DFT results

With r²SCAN+rVV10//rev-vdW-DF2, we obtain for the reaction COH* → CO* + H* on Mo(321) (remark: not checked against measurements) a reaction energy (each species adsorbed separately) of -1.27 eV.
With ωB97M-V//ωB97X-D3(BJ), we obtain for the reactant complex of the gas-phase ligand exchange Rh(acac)(cod) + Al(CH3)3 → Rh(CH3)(cod) + Al(acac)(CH3)2 (singlet; acac: acetylacetonate, cod: 1,5-cyclooctadiene) (remark: not checked against measurements) an enthalpy at 298 K relative to the separated reactants of -75.0 kJ/mol.
Calculations on a C atom (bonded to 3 H and Al, and to Ir of the surface) of intact adsorbed AlMe2Cl on bare Ir(111) surface (areal coverage of 0.98 per square nanometer) with RPBE ΔSCF on r²SCAN+rVV10 geometries (remark: not checked against measurements; partly dissociated, with a bond stretched by over 18%) yield a core-level C 1s binding-energy shift (relative to C bonded to 3 H and Al in gaseous AlMe2Cl, after adding the adsorbate-free surface's work function) of -0.89 eV.
With B2GP-PLYP-D3(BJ)//ωB97X-D3(BJ), we obtain for the gas-phase ion-pair formation e⁻ + SiF2(NHMe) → SiF(NHMe)⁺ + F⁻ + e⁻ (remark: not checked against measurements) a thermochemical threshold energy at 0 K of 10.09 eV.
Calculations on an H atom (neighbours Ga at 1.57 Å (which has 3 O), Ga at 2.10 Å (4 O); nearest O at 2.46 and 2.71 Å) at interstitial H (charge -1; as H on metal; nearest metals Ga at 1.6 Å, Ga at 2.1 Å, Ga at 3.0 Å, Ga at 3.1 Å and Zn at 3.3 Å) in gallium zinc oxide (amorphous, 5 Ga per 1 Zn) with HSE06 on r²SCAN geometries (remark: such values missed their lab check, which had only other elements; a learned potential made the glass; usually not the lowest form at this charge; includes a lasting rearrangement of the glass) yield a quadrupole coupling C_Q of ²H of 0.074 MHz and a field-gradient asymmetry η of 0.26.
Calculations on interstitial F in a stack of amorphous HfO2 between Ru(0001) electrodes (2.7 Å inside the electrode from interface 1, 10.5×10¹³ per cm²) with r2SCAN (remark: one site in one model) yield a length of the F atom's shortest bond, to Ru of 2.04 Å and a Bader charge of the F atom of -0.74 e.
With harmonic transition-state theory on rev-vdW-DF2, we obtain for CH₃NC(CH₃)(O)NCH₃(a) → CH₃NC(CH₃)O(a) + CH₃N(a) on the ruthenium (0001) surface (remark: this method missed its lab check on barriers) a log10 of the forward rate constant in s⁻¹ (200 °C) of 10.8, a log10 of the forward rate constant in s⁻¹ (300 °C) of 11.3, a log10 of the forward rate constant in s⁻¹ (400 °C) of 11.6 and a log10 of the backward rate constant in s⁻¹ (300 °C, per site at unit coverages) of -4.5.
With B2GP-PLYP-D3(BJ)//ωB97X-D3(BJ), we obtain for the gas-phase dissociation ZrCl(NMe2) → ZrCl + NMe2 (remark: not checked against measurements; a ground state's spin is unsure) a bond dissociation energy at 0 K of 4.19 eV.
With r²SCAN+rVV10, we obtain for Gd:Hf₀.₅Zr₀.₅O₂ in the antipolar Pbca phase, 6.25 cation% Gd, with compensating V_O on 1.56% of O sites (coherent with the (111) plane of the polar phase at 0% biaxial strain, in its own most stable orientation, one SQS supercell (Hf₁₅Zr₁₅Gd₂O₆₃)) an effective coordination number of O of 3.4 and a mean bond length of O of 2.144 Å.
Calculations on a free-standing (110) film of 3 cation layers cut from rock salt (Fm-3m) ZnO (bare) with r²SCAN+rVV10 (remark: not checked against measurements; it may have no barrier to the lower form; only metastable) yield a spacing between cation layers 1 and 2 (counted from the surface, mean of both faces) of 1.423 Å.
Calculations on ZrO₂ (polar orthorhombic Pca2₁) doped with Y on 12.5% of the cation sublattice and charge-balanced by vacancies on 3.12% of O sites (coherently strained (001) film, +2% biaxial, disorder represented by one Zr₂₈Y₄O₆₂ quasirandom cell, single ferroelectric domain, 1-axis long, 3-axis parallel to the fluorite-referenced polarization) with LDA (remark: not checked against measurements; a more distorted form of the stress-free polar phase is lower) yield an elastic constant C44 of 70 GPa, an elastic constant C55 of 65 GPa and an elastic constant C66 of 90 GPa.
With HSE06, we obtain for an interstitial H atom paired with a C dopant on a Si site in β-Si₃N₄ [P6₃/m] (spin state with total moment 1 μB for defect charge 0 and 0 μB for defect charge -1, metastable form of the defect at charge -1) (remark: one charge is never the lowest (negative U); it has rearranged away from the named sites; other motions may carry the capture; such barriers missed their lab check, and real ones can be far lower) a Marcus capture barrier (electron capture at charge 0) of 0.02 eV.
With r²SCAN+rVV10, we obtain for the reaction Al(acac)* + F* + Sn(acac)2(g) → Al(acac)2* + SnF(acac)(g) at a top Al atom (originally bonded to 3 F and 3 O) on fluorinated α-Al₂O₃(0001) with 10.2 F/nm² (after surface restructuring, in a cell of 1.37 nm²) (remark: not checked against measurements; crowded by its periodic images; the starting site has a lower form; the surface has many rebuilt forms, and lower ones may exist) a reaction energy of the ligand's uptake of -0.79 eV.
Calculations on polar orthorhombic (Pca21) HfO2 with Mn on 9.38% of the cation sites and compensating vacancies on 4.69% of the O sites (stress-free, one quasi-random Hf29Mn3O61 cell) with PBEsol (remark: not checked against measurements; the polar phase is strongly distorted; uncertain, as one strain is very soft) yield a Hill bulk modulus of 190 GPa and a Hill shear modulus of 70 GPa.
With harmonic transition-state theory on rev-vdW-DF2, we obtain for the reaction H2O* + I* → HI* + OH* on Al-terminated Al3Ti(110) (remark: this method missed its lab check on barriers) a log10 of the backward rate constant in s⁻¹ (300 °C, per site at unit coverages) of 11.4.
With r²SCAN+rVV10, we obtain for the band of the skeletal bend at N bonded to two C and Hf (mixed with the skeletal bend at Hf bonded to three N and Si; Hf-N stretch of N bonded to two C and Hf; the lower in wavenumber of 2 such; one mode per cell) at the reacting site after the step Si-H* + Hf(NEtMe)4 → Si-Hf(NEtMe)3* + HNEtMe on 2×1-reconstructed (100) face of silicon with one hydrogen atom chemisorbed on every dimer atom (simulation cell of 1.2 nm²) (remark: the product may have lower forms) a harmonic wavenumber of 387 cm-1 and a harmonic wavenumber with D in place of H of 345 cm-1.